Calculated properties

Crystal; Case; Theory; Remark; Number of s electrons gained within the atom's sphere on introducing the defect
amorphous ternary oxide containing indium and gallium in a mole ratio of 1 to 2; "In atom (with a share of the trapped electrons; neighbours O at 2.08, 2.23, 2.41 and 2.51 Å; nearest metal Ga at 2.69 Å; 1.58 Å from the defect) at an O vacancy holding one H (charge -1; as H on metal; the missing O was bonded to 1 In and 2 Ga; nearest metals Ga at 1.5 Å, In at 1.6 Å, Ga at 2.3 Å, Ga at 3.3 Å and In at 3.4 Å)"; r²SCAN; "a learned potential made the glass; metals trap two of the electrons, and in HSE06 such forms are almost never as stable as charge +1"; 0.12